With r2SCAN, we obtain for (Sc, P):HfO2, antipolar orthorhombic Pbca, Sc/(all cations) = 9.38%, P/(all cations) = 9.38% (fully relaxed Hf26Sc3P3O64 supercell, one special quasi-random structure) (remark: not checked against measurements) a shortest edge of the pseudocubic cell of 5.037 Å, a middle edge of the pseudocubic cell of 5.084 Å and a longest edge of the pseudocubic cell of 5.228 Å.
With r²SCAN+rVV10, we obtain for the etch step *GaCl2 + Cl2(g) → *GaCl2-Cl + Cl (on 1 P), where Cl is shared with Ga (Cl2 splitting its Cl-Cl bond; once the site has reacted with 2 Cl2) on bare (110)-oriented GaP substrate (simulation box with 1.25 nm² in-plane area) (remark: the molecule first splits at other atoms; the saddle covers only a later part of the step) a zero-point correction to the activation barrier (from the start of the path) of -0.01 eV and a zero-point correction to the transition-state energy (relative to the separated reactants) of 0.01 eV.
With HSE06, we obtain for P on N's site beside a vacancy of N in free-standing monolayer h-BN (remark: such sites, shapes and spins missed their lab check) a net spin moment (charge +1) of 0.0 μB, a distance from the P atom to its nearest neighbour, B (charge +1) of 1.86 Å, a Bader charge of the P atom (charge +1) of -0.50 e, a net spin moment (charge 0) of 1 μB, a distance from the P atom to its nearest neighbour, B (charge 0) of 1.86 Å and a Bader charge of the P atom (charge 0) of -0.58 e.
With r2SCAN, we obtain for a freestanding 1.05-nm-thick (11-20)-oriented thin film of Pd2Al3 (P-3m1) (5-layer slab) a density of states at the Fermi level of 0.295 states/(eV atom).
Calculations on an O atom (bonded to 1 In and 3 Zn; 3.02 Å from the defect) at interstitial H (charge -1; as H on metal; nearest metals Zn at 1.6 Å, Zn at 1.7 Å, Zn at 3.2 Å, Zn at 3.2 Å and Zn at 3.2 Å) in amorphous In-Zn oxide (In:Zn = 1:2) with LAK on r²SCAN geometries (remark: such values missed their lab check; a learned potential made the glass; usually not the lowest form at this charge) yield a quadrupole coupling C_Q of ¹⁷O of -1.98 MHz.
With PBEsol, we obtain for a SrZrO3-based perovskite alloy with 1 Mg on the Zr sublattice and 2 La on the Sr sublattice per 8 formula units (most stable configuration found, fully relaxed, P1 symmetry, pseudocubic a ≤ b ≤ c, clamped single-domain values at 0 K) (remark: the same calculation in r2SCAN+rVV10 missed its lab check; the cell is polar, so this may be a frozen ferroelectric's response) a lowest principal static permittivity of 31.8, a middle principal static permittivity of 32.5 and a highest principal static permittivity of 36.6.
Calculations on a Co atom (bonded to 5 C and Co) of intact adsorbed dicobalt hexacarbonyl tert-butylacetylene on bare α-Al2O3(0001) (coverage 0.73 per nm²) with HSE06 ΔSCF on r²SCAN+rVV10 geometries (remark: not checked against measurements; a bond of the surface opens; less sure for a transition metal in a compound) yield a core-level Co 2p3/2 binding-energy shift (relative to Co bonded to 5 C and Co in gaseous CCTBA) of -0.02 eV.
With one-shot HSE06 on r²SCAN+rVV10 orbitals and geometries, we obtain for an unsupported (001) nanosheet comprising 6 cationic layers of orthorhombic Pca21-ZrO2 (c-axis polar slab, 1×2 periodicity, 2 × (OH⁻ on the positive, H⁺ on the negative face), 1 Al_Zr and 1 F_O per 53 Å² cell, dopants in the top cation layer of the P− surface) (remark: not checked against measurements) a solution energy (taking up corundum and HF and giving off monoclinic ZrO2 and H2O) of -1.349 eV per Al.
With r²SCAN on HSE06 geometries, we obtain for Y on La's site next to a vacancy of O in hexagonal La2O3 (P-3m1) (charge +1, spin 1/2, on the O site with 6 La at a mean 2.73 Å, about Cs symmetry, nucleus: La with 7 O at 2.35 to 2.78 Å, 6.14 Å from the atom with the most spin, mean of 2 alike) a net spin on the atom (in its Voronoi cell) of 0.001 electrons.
With rev-vdW-DF2//r²SCAN+rVV10, we obtain for the reaction N-H* + SiH2(NEt2)2 → N-SiH2(NEt2)* + HNEt2 (first ligand exchange) on TiN(111), with a full layer of NH in the places of the next N (0.93 nm² cell) (remark: not checked against measurements; the by-product is still bonded) a reaction energy (from the separated reactants to the adsorbed products, before desorption) of 0.09 eV and a desorption energy of the gaseous product of 0.36 eV.
Calculations on a defect pair of O incorporated on the F sublattice and O incorporated on the F sublattice in calcium fluoride (CaF2) (Fm-3m) (most stable geometry for each charge state) with HSE06 (remark: not checked against measurements) yield a change in formation energy at a hydrostatic volume change of -1.5% (charge 0) of 25 meV, a change in formation energy at a hydrostatic volume change of +1.5% (charge 0) of -32 meV, a change in formation energy at -2% biaxial strain in the (001) plane in the most favourable orientation (charge 0) of -70 meV, a change in formation energy at +2% biaxial strain in the (001) plane in the most favourable orientation (charge 0) of -251 meV, a change in formation energy at -1% strain under uniaxial stress along [110] in the most favourable orientation (charge 0) of -6 meV and a change in formation energy at +1% strain under uniaxial stress along [110] in the most favourable orientation (charge 0) of -64 meV.
Calculations on the reaction O-H* + Ta(NMe2)5 → O-Ta(NMe2)4* + HNMe2 (first ligand exchange) on hydroxylated m-ZrO2(-111) (4.5 bridging OH nm⁻²) (simulation box cross-sectional area: 1.33 nm2) with rev-vdW-DF2//r²SCAN+rVV10 (remark: not checked against measurements; includes a rearrangement of the surface) yield an adsorption energy before reaction (negative if bound) of -1.22 eV.
With RPBE ΔSCF on r²SCAN+rVV10 geometries, we obtain for a C atom (bonded to 3 H and C) of intact adsorbed HNEtMe on O-precovered Ru(0001) (0.25 ML, hcp sites, 2×2) (surface coverage 0.99 nm⁻²) (remark: not checked against measurements; the hole is probably overscreened in this small cell) a core-level C 1s binding-energy shift (relative to C bonded to 3 H and C in gaseous HNEtMe, after adding the adsorbate-free surface's work function) of -0.15 eV.
With LAK on r²SCAN geometries, we obtain for a Ga atom (bonded to 4 O; to 5 O without the defect; 3.72 Å from the defect) at an O vacancy with one H 3.0 Å away (charge -1; as H on metal; the missing O was bonded to 3 Ga; the metals nearest to the vacant site are Ga at 1.4 Å, Ga at 1.7 Å, Ga at 2.2 Å, Ga at 3.5 Å and Ga at 3.5 Å) in In-Ga-O in the amorphous phase (In:Ga at. ratio 1:5) (remark: such values missed their lab check; a learned potential made the glass; metals trap two of the electrons, and in HSE06 such forms are almost never as stable as charge +1; includes a lasting rearrangement of the glass) a quadrupole coupling C_Q of ⁷¹Ga of 26.7 MHz.
With ωB97X-D3(BJ), we obtain for the gas-phase protolysis ReF6 + HI → ReF5I + HF a reaction entropy at 298 K and 1 bar of 1.5 J/(mol K) and a zero-point contribution to the reaction enthalpy of 8.2 kJ/mol.
With ωB97M-V/SMD//B3LYP-D4, we obtain for the aqueous cleavage of the Ga-N bond of GaF2(H2O)-NHGa(OH)2(H2O) (a cluster model of GaN) by F⁻ (3 further explicit waters, etchant at 1 mol/L, a path on which the metal first binds the new group) (remark: this method missed its lab check; includes the metal's uptake of water; the metal may hold too few waters; forms with a further bridge, which can be much lower, were left out) a Gibbs energy of the reactant complex relative to the separated reactants (25 °C) of -8.6 kJ/mol, a Gibbs energy of the first transition state relative to the separated reactants (Ga-F forms, 25 °C) of 6.6 kJ/mol, a Gibbs energy of the intermediate relative to the separated reactants (with the bond whole and a new group other than water on the metal, 25 °C) of -20.4 kJ/mol, a Gibbs energy of the second transition state relative to the separated reactants (Ga-N breaks, 25 °C) of 40.2 kJ/mol and a Gibbs energy of the product complex relative to the separated reactants (25 °C) of -30.6 kJ/mol.